DFT results

Within SevenNet-0 (machine-learned potential), trigonal MnRu3Ga2 (P-3m1, trigonal) (using the MnNi3Ga2 cell parameters) is found to have a lowest optical phonon at the zone centre (negative if imaginary) of 117.5 cm⁻¹.

Within r2SCAN, hexagonal VAl5 (P6322, hexagonal) is found to have a bulk modulus of 118 GPa.

YScAlN3 (C2/m) was studied in r2SCAN, where its formation energy equals -1.67 eV per atom.

Within PBEsol, GaTaO4 (Cmmm) (+1% uniaxial strain along [010]) is found to have a volume of 10.9 Å³ per atom.

SrLaPt2Sb2 (P-3m1) was studied in SevenNet-l3i5 (machine-learned potential), where its formation energy equals -1.08 eV per atom.

Within optPBE-vdW, monoclinic ZnCdO4 (P21/c, monoclinic) is found to have a volume of 11.6 Å³ per atom.

Within LDA, orthorhombic Sn4Se3Te (Cmmm, orthorhombic) is found to have a formation energy of -0.34 eV per atom.

Within MACE-MPA-0 (machine-learned potential), Y2Cu3Zn (Cm) is found to have a lowest optical phonon at the zone centre (negative if imaginary) of 75.32 cm⁻¹.

monoclinic GaAlS2Se (Cm, monoclinic) was studied in rVV10, where its transverse speed of sound in a polycrystal equals 2.545 km/s and its elastic Debye temperature equals 294.3 K.

hexagonal YTlSe2 (P63/mmc, hexagonal) was studied in GLLB-SC, where its calculated band gap equals 2.48 eV.

Within PBEsol, monoclinic NbTiWSi6 (P2, monoclinic) is found to have a density of states within about 0.2 eV of the Fermi level of 0.353 states/eV per atom, a shear modulus (Hill average) of 152.0 GPa, a Young's modulus (Hill average) of 360.4 GPa, a Poisson's ratio (Hill average) of 0.185, a longitudinal speed of sound in a polycrystal of 7.726 km/s and a transverse speed of sound in a polycrystal of 4.803 km/s.

Within r2SCAN, BaSr3CaO5 (Cm) is found to have a volume of 17.3 Å³ per atom.

rhombohedral InAl3As2Sb2 (R3m, rhombohedral) ((0001) biaxial strain, ε = -3%) was studied in DD-r2SCANH, where its calculated smallest direct gap equals 1.322 eV.

Within PBEsol, tetragonal Ti4RhAg (P4/mmm, tetragonal) is found to have a lowest optical phonon at the zone centre (negative if imaginary) of 92.44 cm⁻¹, a resistivity from phonons at 300 K (in the basal plane) of 20.95 μΩ cm, a resistivity from phonons at 300 K (along c) of 33.28 μΩ cm, an electron-phonon coupling constant λ of 0.248 and an electrons' mean free path at 300 K of 7.206 nm.

orthorhombic Sr3GeO (Imma, orthorhombic) was studied in r2SCAN, where its mean electron effective mass equals 0.14 electron masses.

Within DD-PBE0, rhombohedral Na2LaO6I (R-3, rhombohedral) ((11-20) biaxial strain, ε = -1%) is found to have a calculated band gap of 5.80 eV.